Computed values

| Formula | System | Method | Remark | Result |
|---|---|---|---|---|
| gaseous AlCpCl2 | 10 Pa in 100 Pa N2 | unimolecular rate theory on PBE0-D3(BJ) | the same calculation in ωB97M-V missed its lab check on main-group rates | common logarithm of the upper bound to the total one-step unimolecular thermal decomposition rate in s⁻¹ at 100 °C -27.0; common logarithm of the upper bound to the total one-step unimolecular thermal decomposition rate in s⁻¹ at 200 °C -17.3; common logarithm of the upper bound to the total one-step unimolecular thermal decomposition rate in s⁻¹ at 300 °C -10.9; common logarithm of the upper bound to the total one-step unimolecular thermal decomposition rate in s⁻¹ at 400 °C -6.5; T at which k_uni,max = 0.01 s⁻¹ (upper bound, all one-step unimolecular decomposition channels) 545 °C |
| gaseous SiF4 | 10 Pa in 100 Pa of N2 | unimolecular rate theory on r2SCAN-D4//PBE0-D3(BJ) | the same calculation in ωB97M-V missed its lab check on main-group rates | common logarithm of the upper bound to the total one-step unimolecular thermal decomposition rate in s⁻¹ at 100 °C -75.0; common logarithm of the upper bound to the total one-step unimolecular thermal decomposition rate in s⁻¹ at 200 °C -55.6; common logarithm of the upper bound to the total one-step unimolecular thermal decomposition rate in s⁻¹ at 300 °C -43.1; common logarithm of the upper bound to the total one-step unimolecular thermal decomposition rate in s⁻¹ at 400 °C -34.4 |
| gaseous SiI3N(C(CH3)(NCH3))(CH3) | 10 Pa in 100 Pa N2 | unimolecular rate theory on ωB97M-V//PBE0-D3(BJ) | this method missed its lab check on main-group rates; faster routes may be missing | common logarithm of the upper bound to the total one-step unimolecular thermal decomposition rate in s⁻¹ at 100 °C -19.1; common logarithm of the upper bound to the total one-step unimolecular thermal decomposition rate in s⁻¹ at 200 °C -11.3; common logarithm of the upper bound to the total one-step unimolecular thermal decomposition rate in s⁻¹ at 300 °C -6.2; common logarithm of the upper bound to the total one-step unimolecular thermal decomposition rate in s⁻¹ at 400 °C -2.7; T at which k_uni,max = 0.01 s⁻¹ (upper bound, all one-step unimolecular decomposition channels) 425 °C |
| gaseous NbI5 | 10 Pa in 100 Pa N2 | unimolecular rate theory on CCSD(T)//PBE0-D3(BJ) | the same calculation in ωB97M-V missed its lab check on main-group rates | common logarithm of the upper bound to the total one-step unimolecular thermal decomposition rate in s⁻¹ at 100 °C -2.0; common logarithm of the upper bound to the total one-step unimolecular thermal decomposition rate in s⁻¹ at 200 °C 1.1; common logarithm of the upper bound to the total one-step unimolecular thermal decomposition rate in s⁻¹ at 300 °C 2.9; common logarithm of the upper bound to the total one-step unimolecular thermal decomposition rate in s⁻¹ at 400 °C 4.0; T at which k_uni,max = 0.01 s⁻¹ (upper bound, all one-step unimolecular decomposition channels) 100 °C |
| gaseous CH3NHCCH | 10 Pa in 100 Pa N2 | unimolecular rate theory on r2SCAN-D4//PBE0-D3(BJ) | the same calculation in ωB97M-V missed its lab check on main-group rates; faster routes may be missing | common logarithm of the upper bound to the total one-step unimolecular thermal decomposition rate in s⁻¹ at 100 °C -15.2; common logarithm of the upper bound to the total one-step unimolecular thermal decomposition rate in s⁻¹ at 200 °C -8.7; common logarithm of the upper bound to the total one-step unimolecular thermal decomposition rate in s⁻¹ at 300 °C -4.6; common logarithm of the upper bound to the total one-step unimolecular thermal decomposition rate in s⁻¹ at 400 °C -1.9; T at which k_uni,max = 0.01 s⁻¹ (upper bound, all one-step unimolecular decomposition channels) 395 °C |
| gaseous Rh(acac)(cod) | 10 Pa in 100 Pa of N2, acac: acetylacetonate, cod: 1,5-cyclooctadiene | unimolecular rate theory on r2SCAN-D4//PBE0-D3(BJ) | the same calculation in ωB97M-V missed its lab check on main-group rates; faster routes may be missing | common logarithm of the upper bound to the total one-step unimolecular thermal decomposition rate in s⁻¹ at 100 °C -21.0; common logarithm of the upper bound to the total one-step unimolecular thermal decomposition rate in s⁻¹ at 200 °C -12.0; common logarithm of the upper bound to the total one-step unimolecular thermal decomposition rate in s⁻¹ at 300 °C -6.1; common logarithm of the upper bound to the total one-step unimolecular thermal decomposition rate in s⁻¹ at 400 °C -1.9; T at which k_uni,max = 0.01 s⁻¹ (upper bound, all one-step unimolecular decomposition channels) 400 °C |
| gaseous Pt(CH3)3Cp | 10 Pa in 100 Pa N2 | unimolecular rate theory on r2SCAN-D4//PBE0-D3(BJ) | the same calculation in ωB97M-V missed its lab check on main-group rates; faster routes may be missing | common logarithm of the upper bound to the total one-step unimolecular thermal decomposition rate in s⁻¹ at 100 °C -9.6; common logarithm of the upper bound to the total one-step unimolecular thermal decomposition rate in s⁻¹ at 200 °C -3.7; common logarithm of the upper bound to the total one-step unimolecular thermal decomposition rate in s⁻¹ at 300 °C 0.2; common logarithm of the upper bound to the total one-step unimolecular thermal decomposition rate in s⁻¹ at 400 °C 2.9; T at which k_uni,max = 0.01 s⁻¹ (upper bound, all one-step unimolecular decomposition channels) 240 °C |
| gaseous Al(C2H5)2(hfac) | 10 Pa in 100 Pa of N2, hfac: hexafluoroacetylacetonate | unimolecular rate theory on ωB97M(2)//PBE0-D3(BJ) | the same calculation in ωB97M-V missed its lab check on main-group rates; faster routes may be missing | common logarithm of the upper bound to the total one-step unimolecular thermal decomposition rate in s⁻¹ at 100 °C -13.9; common logarithm of the upper bound to the total one-step unimolecular thermal decomposition rate in s⁻¹ at 200 °C -6.7; common logarithm of the upper bound to the total one-step unimolecular thermal decomposition rate in s⁻¹ at 300 °C -2.0; common logarithm of the upper bound to the total one-step unimolecular thermal decomposition rate in s⁻¹ at 400 °C 1.3; T at which k_uni,max = 0.01 s⁻¹ (upper bound, all one-step unimolecular decomposition channels) 300 °C |